* TaMoCN in #25: HSE06 (remark: doubtful: it includes the strain energy of another functional's geometry) enthalpy of formation -0.72 eV per atom
* BaAl2Se2Te2 in Cccm: PET-OMAD-S (machine-learned potential) enthalpy of formation -1.05 eV per atom